Simulation summary

Task: estimate the r²SCAN result for Sn5 Sr3 in Cmcm, #63.
Answer: E_form -0.63 eV per atom

Task: estimate the r2SCAN+rVV10 result for Pt1 Sb1 Te1 in P2_13, #198.
Answer: E_form -0.43 eV per atom

Task: estimate the r²SCAN result for Se1 Te2 Zn3 in Imm2, #44.
Answer: E_form -0.65 eV per atom

Task: estimate the r²SCAN result for Ni4 Si1 in I4/m, #87.
Answer: E_form -0.29 eV per atom

Task: estimate the r²SCAN result for B3 N1 Ti3 in Cmcm, #63.
Answer: E_form -1.30 eV per atom

Q: What does r2SCAN+rVV10 give for Ga1 Ge1 Te3 in P-31m, #162?
A: The E_form is -0.16 eV per atom.

Task: estimate the r²SCAN result for Os4 Sc3 Ta1 in Im-3m, #229.
Answer: E_form -0.50 eV per atom

Q: What does vdW-DF-cx give for P2 S6 Sn1 in R3, #146?
A: The E_form is -0.30 eV per atom.